{"formula": "fluorine-terminated (110) face of rutile TiO2 with 5.2 bridging and 5.2 singly coordinated F per nm²", "case": "etch step *TiF2 + HCl(g) → *TiF2-Cl + H (on 1 O) (HCl splitting its H-Cl bond), site containing one Ti center with initial ligands O (1.86, 1.90, 1.90, 2.02 Å) and F (1.97, 1.97 Å), 1.15 nm² slab cell", "xc": "r²SCAN+rVV10", "remark": "a surface atom is also pulled from its site; sensitive to the slab's thickness; the surface is metastable, as it has a lower form", "difference in zero-point vibrational energy between the product and the separated reactants [eV]": 0.17}